{"compound": "AlF2I adsorbed on Al-terminated γ-TiAl(110)", "method": "RPBE//rev-vdW-DF2", "remark": "the same calculation in rev-vdW-DF2 missed its lab check on binding energies", "harmonic-oscillator adsorption free energy at 10 Pa, 200 °C [eV]": -0.22, "harmonic-oscillator adsorption free energy at 10 Pa, 300 °C [eV]": 0.05, "harmonic-oscillator adsorption free energy at 10 Pa, 400 °C [eV]": 0.32}
{"compound": "amorphous SiO2 film on amorphous InGaZnO4", "system": "O vacancy with added H (charge +2; spin moment 1 μB; 1.4 Å into the amorphous InGaZnO4 from the interface; nearest its centre are H at 0.0 Å, O at 1.0 Å and O at 2.5 Å) in a stack", "method": "PBEsol on HSE06 geometries", "remark": "atoms' shifts narrowly missed their lab check; one small model of the interface; includes a wider rearrangement of the stack; atoms move off their sites; the passivant doesn't stay bonded at the defect", "defect-induced O 1s BE shift in the initial-state approximation (one atom, 1.0 Å from the defect center) [eV]": 1.60, "defect-induced O 1s BE shift in the initial-state approximation (one atom, 2.5 Å from the defect center) [eV]": 0.22, "defect-induced Zn 2p BE shift in the initial-state approximation (one atom, 2.6 Å from the defect center) [eV]": 0.83, "initial-state In 3d BE shift due to the defect for the atom with the lower of 2 distinct values 2.6 Å from its center [eV]": 0.23, "defect-induced In 3d core-level binding energy shift (initial-state approximation, single atom at 2.6 Å from the defect centre, higher-valued of 2 groups there) [eV]": 0.31, "defect-induced In 3d BE shift in the initial-state approximation (one atom, 2.7 Å from the defect center) [eV]": 0.69}
{"compound": "VSi2(10-12) surface", "space_group": "P6_222", "system": "outer planes as cut: Si/Si2/Si/Si at depths of 0.0/0.4/0.9/1.2 Å", "method": "optB88-vdW//rev-vdW-DF2", "remark": "not checked against measurements", "surface energy σ (at mid-range chemical potentials) [J/m2]": 2.10}
{"compound": "wurtzite AlN", "space_group": "P63mc", "system": "Li on Al's site", "method": "DFT-HSE06", "remark": "the host's gap may be too narrow", "trap level Et − Ev (0/1-) [eV]": 1.08, "trap depth Ec − Et (0/1-) [eV]": 4.52, "trap level Et − Ev (1-/2-) [eV]": 1.81, "trap depth Ec − Et (1-/2-) [eV]": 3.78}
{"compound": "Pca2_1 Hf0.5Zr0.5O2(111) ferroelectric capacitor with Rh(111) electrodes under short-circuit boundary conditions", "system": "6 cation planes thick, ordered alloy, fcc Rh strained to fit the film, abrupt single-domain model, polarization counted from cubic fluorite, polarized from bottom to top, with one O vacancy just under cation plane 2 from the bottom (by its place in the cubic fluorite), on a site that is threefold in the bulk, one per 45 Å², neutral cell", "method": "r2SCAN+rVV10", "remark": "not checked against measurements; the defect is spread over several sites", "uncorrected E_vac relative to O2 at 0 K [eV]": 4.70, "electrons transferred from defect to bottom-electrode atoms (Bader)": 0.89, "defect-induced Bader electron gain of the top electrode's own atoms": 0.03}
{"compound": "gas-phase dissociation Si(O)Me2⁺ → Si(O)Me⁺ + CH3", "method": "ωB97M-V//ωB97X-D3(BJ)", "remark": "not checked against measurements", "0 K dissociation energy [eV]": 2.38}
{"compound": "gas-phase dissociation SnMe3(acac)⁻ → SnMe2(acac) + CH3⁻", "system": "acac: acetylacetonato", "method": "ωB97M-V//ωB97X-D3(BJ)", "remark": "not checked against measurements", "0 K dissociation energy [eV]": 2.99}
{"compound": "ScBr3* → ScBr2* + Br* on Al/Sc-terminated Al3Sc(111)", "method": "harmonic transition-state theory on rev-vdW-DF2", "remark": "this method missed its lab check on barriers", "log₁₀ of the forward rate constant kf (s⁻¹) at 200 °C": 4.1, "log₁₀ of the forward rate constant kf (s⁻¹) at 300 °C": 5.6, "log₁₀ of the forward rate constant kf (s⁻¹) at 400 °C": 6.6, "log10 of the backward rate constant in site⁻¹ s⁻¹ at 300 °C and unit coverages": 11.1, "log10 γ at 300 °C, γ = reaction probability per gas-surface collision": 0.0}
{"compound": "gaseous RhCp(C2Me2)⁺", "system": "doublet, cation of: (2-butyne)(cyclopentadienyl)rhodium", "method": "ωB97X-D3(BJ)", "Hirshfeld charge on Rh [e]": 0.43, "Hirshfeld charge of the cyclopentadienyl ligand [e]": 0.33, "Hirshfeld charge on the 2-butyne ligand [e]": 0.24, "Rh Hirshfeld spin population": 0.64, "Hirshfeld ρ_spin(Cp)": 0.23, "Hirshfeld spin population on the 2-butyne ligand": 0.13}
{"compound": "InGaZnO4 (amorphous)", "system": "In atom (with a share of the trapped electrons; neighbours O at 2.10, 2.11, 2.23 and 2.36 Å; nearest metal In at 2.70 Å; 1.76 Å from the defect) at an O vacancy (charge 0; the missing O was bonded to 2 In and 1 Zn; nearest metals In at 1.8 Å, In at 1.8 Å, Zn at 2.9 Å, Zn at 3.4 Å and Ga at 3.6 Å)", "method": "LAK ΔSCF on r2SCAN geometries", "remark": "not checked against measurements; a learned potential made the glass", "core-electron binding energy shift ΔCEBE of In 3d from the In mean in the defect-free film [eV]": -0.51}
{"compound": "amorphous Al2O3 film on amorphous In3GaZn2O8", "system": "In atom (bonded to 5 O at 2.06 to 2.38 Å; 3.8 Å from the defect's centre; 5.0 Å into the amorphous In3GaZn2O8 from the interface) at an O vacancy with added 2 H (charge +4; 2.0 Å into the amorphous In3GaZn2O8 from the interface) in a stack", "method": "PBEsol ΔSCF on HSE06 geometries", "remark": "atoms' shifts narrowly missed their lab check; one small model of the interface; includes a wider rearrangement of the stack; the passivant doesn't stay bonded at the defect; a final state kept from drawing electrons into an empty level", "In 3d CLS vs. mean BE inside defect-free a-In3GaZn2O8 [eV]": 1.13, "In 3d initial-state shift with respect to the average binding energy in the interior of the amorphous In3GaZn2O8 without the defect [eV]": 1.18, "total minus initial-state In 3d BE shift, both measured from the mean line inside the amorphous In3GaZn2O8 with the defect absent [eV]": -0.05}
{"compound": "clean TiN(100) surface", "system": "surface Ti atom (bonded to 5 N, and to N of the adsorbate; 0.1 Å above the adsorbate-free surface's top heavy atom) beside intact adsorbed pyridine, θ = 0.86 nm⁻²", "method": "PBEsol ΔSCF on r2SCAN+rVV10 geometries", "remark": "its lab check passed, but had no case like this", "Ti 2p3/2 core-level shift with respect to the substrate line [eV]": 0.29}
{"compound": "gas-phase reaction VOBr3 → VOBr2 + Br", "method": "CCSD(T)//PBE0-D3(BJ)", "bond-breaking enthalpy at 298 K [kJ mol⁻¹]": 261.6}
{"compound": "clean W(110)", "system": "MoCl5 adsorbed on a full inhibitor layer of 1,2-ethanedithiol (bound by ethanedithiol → C2H4* + 2 S* + H2; 2.0 per nm²), less one molecule per cell,, in-plane cell area 1.48 nm²", "method": "r2SCAN+rVV10", "remark": "the inhibitors move aside, over an unknown barrier", "nearest-neighbour distance from the molecule's Cl to surface W [Å]": 2.45, "nearest-neighbour distance from the molecule's Mo to surface W [Å]": 2.65, "vertical position of the precursor's Mo atom relative to the topmost non-hydrogen atom of the unperturbed layer, positive above [Å]": 0.3, "net Bader charge on the adsorbed molecule [e]": -1.66}
{"compound": "rearranged amorphous SiO2 with free OH groups after adsorption of 5.5 HCl/nm²", "system": "1.45 nm² slab cell", "method": "rev-vdW-DF2//r2SCAN+rVV10", "remark": "a rebuilt layer, which a real surface needn't reach; one patch of a glass that a learned potential made", "ΔV_vac relative to the unmodified surface, referenced to the bulk-like potential in the slab interior [eV]": 0.29}
{"compound": "the reaction Al(C2H5)3* + Ti(N(CH3)2)2Cl2* → Al(C2H5)3Cl* + Ti(N(CH3)2)2Cl* on Al-terminated Al3Ti(110)", "method": "harmonic transition-state theory on RPBE//rev-vdW-DF2", "remark": "the program warned about an electronic state; close to its periodic image, so may depend on the cell's size; a lower path, on which other bonds change too, may exist; a reactant or product has no intact minimum", "log10 of the backward rate constant in site⁻¹ s⁻¹ at 300 °C and unit coverages": -3.7}
{"compound": "layered hexagonal (held flat) GaN with B on 6.25% of the cation sites", "system": "stress-free, one quasi-random Ga45B3N48 cell", "method": "HSE06 on r2SCAN+rVV10 geometries", "remark": "not checked against measurements", "valence-band maximum relative to that of the wurtzite phase, aligned at the anions [eV]": 0.19, "conduction band minimum relative to that of the wurtzite phase, anion-aligned [eV]": -0.16}
{"compound": "amorphous HfO2 layer between (001)-oriented TiN electrodes with an additional 5.2 oxygen atoms per square nanometre", "system": "O atom (bonded to 2 Hf at 2.05 to 2.07 Å and 1 Ti at 2.13 Å; 2.4 Å from the defect's centre; 2.1 Å into the amorphous HfO2 from the electrode's outer plane) at interstitial O (1.5 Å into the amorphous HfO2 from the electrode's outer plane) in a stack", "method": "PBEsol ΔSCF on r2SCAN geometries", "remark": "atoms' shifts narrowly missed their lab check; one small model of the interface; the stack has a lower, rebuilt form; includes a wider rearrangement of the stack; atoms move off their sites; the shift's zero is unsure by a few tenths of an eV", "O 1s core-level shift relative to the mean binding energy 3 to 5.5 Å from the metal in defect-free amorphous HfO2 [eV]": -0.54, "initial-state contribution to the O 1s core-level shift relative to the average line 3 to 5.5 Å from the metal in defect-free amorphous HfO2 [eV]": -0.14, "final-state relaxation contribution to the O 1s BE shift relative to the average for atoms 3 to 5.5 Å from the metal in pristine amorphous HfO2 [eV]": -0.40}
{"compound": "the reaction Rh(acac)3* → Rh(acac)2* + acac* on Rh(111)", "system": "acac: acetylacetonate", "method": "harmonic transition-state theory on RPBE//rev-vdW-DF2", "remark": "only an estimate, as no saddle converged", "log10 of the backward rate constant in site⁻¹ s⁻¹ at 300 °C and unit coverages": 3.7, "log10 γ at 300 °C, γ = reaction probability per gas-surface collision": -29.4}
{"compound": "a-HfO2 slab with 6.7 surface OH per nm²", "system": "reaction MoO2Cl2 → MoO2Cl* + Cl* at a full inhibitor layer of trimethoxy(propyl)silane (bound by Si(nPr)(OMe)3 + H* → SiC5H13O2* + CH4O; 2.5 per nm²), 1.19 nm² supercell, gas pressure 10 Pa", "method": "transition-state theory on optB88-vdW//r2SCAN+rVV10", "remark": "not checked against measurements; from a constrained structure, not a true saddle; one patch of a glass that a learned potential made; the top may be a constrained point on the way into the layer; with estimated vibrations", "Arrhenius activation energy of the surface reaction starting from the adsorbed state at 400 °C [eV]": 0.40, "log10 of the first-order rate constant for reaction of the adsorbed species, in s⁻¹, at 400 °C": 9.2, "log10 of the forward turnover frequency in s⁻¹ at 400 °C, neglecting the reverse reaction": -0.3}
{"compound": "the Si vacancy on Ru/Si-terminated CsCl-type RuSi(211)", "system": "ideal cut", "method": "DFT-r2SCAN", "remark": "not checked against measurements; this ideal face wouldn't be stable in equilibrium", "effective energy of formation at 300 °C with respect to the bulk stoichiometric crystal [eV]": 2.06}
{"compound": "clean Co(0001)", "system": "F atom (in F5Mo; bonded to Mo, and to Co of the surface; one of 2 alike) of the adsorbed product of the step MoF6 → MoF5* + F*, θ = 1.19 nm⁻²", "method": "r2SCAN+rVV10", "remark": "the product may have lower forms", "F–Mo bond length [Å]": 1.97, "F–Co(surf) bond length [Å]": 2.06, "height relative to the topmost heavy atom of the surface before adsorption [Å]": 2.2}
{"compound": "reaction AlH3(N(CH3)3)* → AlH2(N(CH3)3)* + H* on Ru(0001) precovered with 13.8 Al per nm²", "system": "slab cell with a surface area of 1.02 nm²", "method": "harmonic transition-state theory on r2SCAN+rVV10//rev-vdW-DF2", "remark": "the same calculation in rev-vdW-DF2 missed its lab check on clean surfaces' barriers; an adsorbed state may be short-lived; the surface itself rearranges; no saddle, as the path falls straight to the products; may be too fast, as any rise to the separated fragments isn't counted; further bonds break past the saddle", "log₁₀ of the forward rate constant kf (s⁻¹) at 200 °C": 13.0, "log₁₀ of the forward rate constant kf (s⁻¹) at 300 °C": 13.1, "log₁₀ of the forward rate constant kf (s⁻¹) at 400 °C": 13.1}
{"compound": "NH on a distorted clean cubic TaN(100) surface", "system": "intact molecule, surface coverage 0.65 nm^-2", "method": "r2SCAN+rVV10", "remark": "this method missed its lab check; the thin slab distorts; the surface is metastable, as it has a lower form", "adsorbate binding energy Eb (more negative = stronger binding) [eV]": -5.20}